First-principles data

LDA gives SrTaNb2O6 [Amm2] (remark: doubtful: the average over energy may be far from the value at the Fermi level itself, and can even change the other way) a density of states within about 0.4 eV of the Fermi level of 0.333 states/eV per atom.
LDA predicts that GaB2As3 [P3m1] has a density of states within about 0.4 eV of the Fermi level of 0.101 states/eV per atom.
r²SCAN gives a neutral Ti vacancy (10-fold site) in ZrTi3Si8 [C222] (36-atom cell) a density of states within about 0.4 eV of the Fermi level of 0.373 states/eV per atom.
r2SCAN+rVV10 gives SrCu2Ga [R-3m] a density of states within about 0.4 eV of the Fermi level of 0.420 states/eV per atom.
GGA-PBEsol predicts that O substituting for N (site 1 of 3) in Hf3CN2 [P2/m] (12.5% O) has a density of states within about 0.4 eV of the Fermi level of 0.266 states/eV per atom.
GGA-PBEsol gives phosphorus on the germanium site (next to 1 Ge and 3 Sn) in SnGe3 [R3m] (1 in every 21 substituted) (remark: doubtful) a density of states within about 0.4 eV of the Fermi level of 0.142 states/eV per atom.
LDA gives δ-MoN [P63mc] a density of states within about 0.4 eV of the Fermi level of 0.402 states/eV per atom.
LDA predicts that oxygen on the nitrogen site (next to 6 V) in TaV2N3 [P-6m2] (8.33% O-doped) has a density of states within about 0.4 eV of the Fermi level of 0.160 states/eV per atom.
GGA-PBEsol predicts that Ti4CS [F222] has a density of states within about 0.4 eV of the Fermi level of 0.683 states/eV per atom.
GGA-PBE predicts that a neutral aluminum vacancy (site 2 of 5) in WMoAl10 [P312] (cell size N_atoms = 36) (remark: doubtful: the average over energy may be far from the value at the Fermi level itself, and can even change the other way) has a density of states within about 0.4 eV of the Fermi level of 0.271 states/eV per atom.
AM05 gives a neutral hydrogen interstitial in ZrTa2C3 [P-3m1] (cell size N_atoms = 36) a density of states within about 0.4 eV of the Fermi level of 0.279 states/eV per atom.
GGA-PBE gives neutral antisite iron on the nickel sublattice in Fe6PtNi [Fm-3m] (cell size N_atoms = 32) a density of states within about 0.4 eV of the Fermi level of 1.135 states/eV per atom, a spin polarisation near the Fermi level of -51.67 %, a net spin moment of the cell of 69.22 μB and a largest spin moment on one atom of 2.714 μB.
LDA gives AuIn4 [Ccce] a density of states within about 0.4 eV of the Fermi level of 0.419 states/eV per atom.
GGA-PBE predicts that a neutral niobium vacancy in NbSiC2 [R3m] (cell size N_atoms = 28) (remark: doubtful) has a density of states within about 0.4 eV of the Fermi level of 0.270 states/eV per atom.
SCAN gives Chevrel-phase Mo6TlSe8 a density of states within about 0.4 eV of the Fermi level of 0.437 states/eV per atom.
GGA-PBEsol predicts that a neutral Au vacancy in Ca2AuAgSb4 [P-4m2] (32-atom cell) has a density of states within about 0.4 eV of the Fermi level of 0.509 states/eV per atom.
r²SCAN predicts that HfZr2Ti2N5 [C2/m] has a density of states within about 0.4 eV of the Fermi level of 0.367 states/eV per atom.
GGA-PBE predicts that oxygen on the nitrogen site (next to 4 Ta and 2 W) in TaWN2 [Pmm2] (25% O-doped) has a density of states within about 0.4 eV of the Fermi level of 0.529 states/eV per atom.
PBE+D4 gives gallium on the lithium site (site 2 of 2) in Li2Ag3Au3 [P-6m2] (25% Ga-doped) (remark: doubtful: the k-mesh, or the interpolation on it, may be too coarse) a density of states within about 0.4 eV of the Fermi level of 0.300 states/eV per atom.
LDA predicts that InAlAsSb [R3m] has a density of states within about 0.4 eV of the Fermi level of 0.427 states/eV per atom.
rSCAN gives Cl substituting for C (next to 5 Ta) in Ta3NbC4 [P-6m2] (1 in 16) a density of states within about 0.4 eV of the Fermi level of 0.366 states/eV per atom.
GGA-PBE gives CuSi2P3 [P3m1] a density of states within about 0.4 eV of the Fermi level of 0.368 states/eV per atom.
r²SCAN gives Ti2CGa MAX phase a density of states within about 0.4 eV of the Fermi level of 0.355 states/eV per atom.
GGA-PBE predicts that Ti2CN [Pmmn] has a density of states within about 0.4 eV of the Fermi level of 0.295 states/eV per atom.